Within HSE06 on r2SCAN geometries, a Zn atom (bonded to 4 O; 3.52 Å from the defect) at interstitial H (charge -1; as H on metal; nearest metals In at 1.9 Å, In at 2.1 Å, Ga at 3.1 Å, Ga at 3.1 Å and Zn at 3.4 Å) in low-density a-InGaZnO4 (ρ = 5.24 g/cm³) (remark: such values missed their lab check; a learned potential made the glass; usually not the lowest form at this charge) is found to have a ⁶⁷Zn quadrupolar coupling constant C_Q of 21.4 MHz.
A Zn atom (bonded to 4 O; 3.54 Å from the defect) at an O vacancy holding two H (charge 0; as two H on metals; the missing O was bonded to 1 In, 1 Ga and 1 Zn; nearest metals Ga at 2.2 Å, Zn at 2.2 Å, In at 2.3 Å, Zn at 3.3 Å and Zn at 3.5 Å) in a-InGaZnO (In:Ga:Zn = 1:3:6) was studied in HSE06 on r2SCAN geometries (remark: such values missed their lab check; a learned potential made the glass), where its ⁶⁷Zn quadrupolar coupling constant C_Q equals 22.9 MHz.
A Zn atom (bonded to 4 O; 3.84 Å from the defect) at an O vacancy (charge 0; the missing O was bonded to 2 In and 2 Zn; nearest metals Zn at 1.5 Å, In at 1.9 Å, In at 2.4 Å, Zn at 2.6 Å and Zn at 3.0 Å) in amorphous InZnO_x (In/Zn = 1/3) was studied in r2SCAN (remark: such values missed their lab check; a learned potential made the glass; it may ionize in a larger cell; includes a lasting rearrangement of the glass), where its ⁶⁷Zn quadrupolar coupling constant C_Q equals 19.5 MHz and its EFG asymmetry parameter η equals 0.54.
A Zn atom (bonded to 5 O at 1.93 to 2.28 Å) in a-InGaZnO (In:Ga:Zn = 2:1:1) (quenched structure 3, no defects) was studied in HSE06 on r2SCAN geometries (remark: such values missed their lab check; a learned potential made the glass), where its ⁶⁷Zn quadrupolar coupling constant C_Q equals -20.6 MHz.